First-principles data

PET-OMat-S (machine-learned potential) gives Co5Ni3Ag2 in P3m1 a c44 of 44.48 GPa and a Voigt-Reuss-Hill Poisson ratio ν_VRH of 0.329. DFT (LDA) gives neutral antisite selenium on the tantalum sublattice (next to 6 Se) in TaWSe3Te in #156 (periodic cell with 36 atoms) (remark: doubtful: the cells may differ in a second way, such as a distortion that only some of them made, so their differences needn't come from the stated change) an electronic DOS in a window of about ±0.4 eV centered on the Fermi energy of 0.272 states/eV per atom.